First-principles data

Mn-Pd-Cu compound MnPd4Cu3 (P4/mmm, No. 123), Ag-on-Cu substitution (site 2 of 3), 1 in 12 / DFT (PBEsol) (remark: not the ground state) / mean density of states in a window of roughly ±0.4 eV centred on EF: 0.488 states/eV per atom / spin polarization ratio near the Fermi energy: 11.42 % / net spin magnetization integrated over the cell: 18.28 μ_B / maximum spin magnetic moment on a single atom: 3.920 μ_B
Ca-Pt-In compound CaPt2In7 (I4/mmm, No. 139) / r2SCAN meta-GGA / mean density of states in a window of roughly ±0.4 eV centred on EF: 0.338 states/eV per atom
Au-Cu compound AuCu3 (Pmmm, No. 47), Li-on-Au substitution, 1 in 8 / DFT-LDA / mean density of states in a window of roughly ±0.4 eV centred on EF: 0.267 states/eV per atom
Hf-Zr-In compound HfZr5In6 (Immm, No. 71), Sc-on-Zr substitution (site 3 of 3), 1 in 15 / DFT (PBEsol) / mean density of states in a window of roughly ±0.4 eV centred on EF: 0.689 states/eV per atom
TaNb2Ge6 (C222) / OFR2 / mean density of states in a window of roughly ±0.4 eV centred on EF: 0.341 states/eV per atom
CoO2Pd delafossite / HSE06 hybrid DFT / mean density of states in a window of roughly ±0.4 eV centred on EF: 0.083 states/eV per atom
Cu-Al compound Cu3Al4 (R-3m, No. 166) / optPBE-vdW / mean density of states in a window of roughly ±0.4 eV centred on EF: 0.317 states/eV per atom
scandium tin selenide (Sc6SnSe5) (C2/m, No. 12), neutral missing Se atom (site 3 of 3), 36-atom cell / DFT (PBEsol) / mean density of states in a window of roughly ±0.4 eV centred on EF: 0.520 states/eV per atom
Co4HfIn4Ni4Zr3 (P-43m, No. 215) / DFT (PBEsol) / mean density of states in a window of roughly ±0.4 eV centred on EF: 0.812 states/eV per atom / spin polarization ratio near the Fermi energy: -9.52 % / maximum spin magnetic moment on a single atom: 0.590 μ_B / HfCoNiIn–ZrCoNiIn mixing energy (F-43m endmembers as reference): 0.128 meV per atom
HfTi4Al2C3 (R3m), Sn substituting for Al (next to 6 Al, 3 Hf and 3 Ti), 1 in 8 / optB86b-vdW / mean density of states in a window of roughly ±0.4 eV centred on EF: 0.341 states/eV per atom
tungsten aluminum oxide (WAlO4) (Cmmm, No. 65) / DFT (PBEsol) / mean density of states in a window of roughly ±0.4 eV centred on EF: 0.197 states/eV per atom
Ti4Ru5Si (P4/mmm) / r2SCAN+SOC / mean density of states in a window of roughly ±0.4 eV centred on EF: 0.212 states/eV per atom
Co-Ag-Al compound CoAgAl2 (Fm-3m, No. 225), neutral missing Ag atom, 32-atom cell / DFT (PBEsol) / mean density of states in a window of roughly ±0.4 eV centred on EF: 0.570 states/eV per atom / spin polarization ratio near the Fermi energy: -0.97 % / maximum spin magnetic moment on a single atom: 0.057 μ_B
calcium yttrium sulfide (Ca2Y3S6) (C2/m, No. 12) / OFR2 (remark: doubtful) / mean density of states in a window of roughly ±0.4 eV centred on EF: 0.250 states/eV per atom
Ba3ScTa2O9 (P-3m1), H substituting for O (next to 2 Ta), 1 in 18 / r2SCAN meta-GGA / mean density of states in a window of roughly ±0.4 eV centred on EF: 0.285 states/eV per atom
zirconium telluride (Zr5Te6) (P-3m1, No. 164), Ru-on-Zr substitution (site 1 of 4), 1 in 15 / vdW-DF3-opt2 / mean density of states in a window of roughly ±0.4 eV centred on EF: 0.705 states/eV per atom
Pd-Bi compound Pd2Bi (P-62m, No. 189), Ag-on-Pd substitution (13-fold site), 1 in 18 / r2SCAN+rVV10 / mean density of states in a window of roughly ±0.4 eV centred on EF: 0.477 states/eV per atom
Nb4IrPd3Si4 (Pm), neutral C interstitial, 24-atom cell / mBEEF / mean density of states in a window of roughly ±0.4 eV centred on EF: 0.492 states/eV per atom
1T-HfTe2 (P-3m1), Br substituting for Te, 1 in 18 / r2SCAN+SOC / mean density of states in a window of roughly ±0.4 eV centred on EF: 0.283 states/eV per atom
GaIn3PSb3 (R3m, No. 160), Te-on-P substitution, 1 in 4 / DFT-LDA / mean density of states in a window of roughly ±0.4 eV centred on EF: 0.132 states/eV per atom
Ti-Co-Al compound TiCo5Al4 (P4/mmm, No. 123), neutral antisite Al on the Ti sublattice, 40-atom cell / r2SCAN meta-GGA (remark: doubtful: the cells may be in different spin or electronic states, so their differences needn't come from the stated change) / mean density of states in a window of roughly ±0.4 eV centred on EF: 0.360 states/eV per atom / net spin magnetization integrated over the cell: 3.886 μ_B / maximum spin magnetic moment on a single atom: 0.568 μ_B
Zr6AuBi2 (P31m) / HSE06 hybrid DFT / mean density of states in a window of roughly ±0.4 eV centred on EF: 0.515 states/eV per atom
YRhPtSi2 (I-4m2), neutral Rh-on-Pt antisite, 25-atom cell / r2SCAN+D3(BJ) / mean density of states in a window of roughly ±0.4 eV centred on EF: 0.458 states/eV per atom
RuNiSi (P3m1), Pt substituting for Ru (next to 5 Ni, 3 Ru and 6 Si), 25% Pt / AM05 / mean density of states in a window of roughly ±0.4 eV centred on EF: 0.571 states/eV per atom